Computed values

[r²SCAN] calcium scandium silicide (CaScSi2) in Amm2: ⟨ε_2^inter⟩ (800–2500 nm) = 16
[r²SCAN] NbTaSi2Sb2 in P4mm: ⟨ε_2^inter⟩ (800–2500 nm) = 14
[r²SCAN] intermetallic TaNb14Ru in P4/mmm: ⟨ε_2^inter⟩ (800–2500 nm) = 29
[r²SCAN] intermetallic NbVW4Mo2 in P-4m2: ⟨ε_2^inter⟩ (800–2500 nm) = 32
[r²SCAN] Ta5NbW6 in Immm: ⟨ε_2^inter⟩ (800–2500 nm) = 21
[r²SCAN] intermetallic CaGaAl2 in Pnma: ⟨ε_2^inter⟩ (800–2500 nm) = 24
[r²SCAN] intermetallic Mg4IrBi in C2/c: ⟨ε_2^inter⟩ (800–2500 nm) = 20
[r²SCAN] intermetallic Ti6FeRh in I4/mmm: ⟨ε_2^inter⟩ (800–2500 nm) = 41